Simulation summary

InGaAlSb₃ (space group No. 156), uniaxial strain ε = -1% along [11̄00] | GGA-PBEsol | volume: 30.6 Å³/atom